Simulation summary

SnSi<sub>5</sub> (I-4m2), [100] axis strained by -3.6%, remaining dimensions unchanged by MACE-MPA-0 (machine-learned potential) => elastic strain energy 12.77 meV per atom, applied uniaxial stress (σ > 0 for tension) -5.064 GPa
L12 PtNi<sub>3</sub> (Pm-3m) by PBE => lowest optical-branch frequency at the BZ center (negative for an imaginary mode) 149.6 cm^-1
La<sub>2</sub>O<sub>2</sub>Se (lanthanum oxyselenide) (P-3m1), biaxially strained by -1% in the (0001) plane by PET-OMat-S (machine-learned potential) (remark: without LO-TO splitting) => highest-frequency Γ mode without LO–TO splitting 370 cm^-1
TaWMoS<sub>6</sub>, 2D form by LDA => average distance from each atom to its closest neighbor 2.386 Å, thickness t measured between outermost atomic centres 3.105 Å, a-axis lattice constant 3.188 Å, cell parameter along the b axis 16.55 Å, mean Ta-site bond distance (CN = 6) 2.425 Å
GeSi<sub>2</sub>O<sub>6</sub> (C222), at a pressure of 3 GPa by PBE => mean atomic volume 14.7 Å^3/atom
MgCd3S4 (P3m1) by PBE => crystal density 4.013 g/cc, average distance from each atom to its closest neighbor 2.528 Å, a-axis lattice constant 4.162 Å, c 13.51 Å, mean S-site bond distance (CN = 4) 2.544 Å
Rb2Sb2Co2O7 (C2/m) by r2SCAN => largest on-site spin moment 2.870 μB
trigonal tellurium (P3<sub>2</sub>21) by r2SCAN+D3(BJ) => effective mass of electrons 0.06 m_e [measured: electron mass = 0.08 m_e (density-of-states)]
La<sub>2</sub>AlLuO<sub>6</sub> (Pm) by PBE => effective mass of electrons 0.51 m_e
PbGe<sub>7</sub> (Pmm2) by PET-MAD-S 1.6 (machine-learned potential) => formation energy from the elements 0.09 eV/atom
Li<sub>2</sub>Fe<sub>3</sub>TeO<sub>8</sub> (P6<sub>3</sub>mc) by PBE (remark: doubtful) => N(E) within ~0.4 eV of E<sub>F</sub> 0.514 states/eV per atom
Ge<sub>3</sub>Si (P3m1), biaxially strained by -0.75% in the (0001) plane by PBE0 => calculated bandgap energy 1.53 eV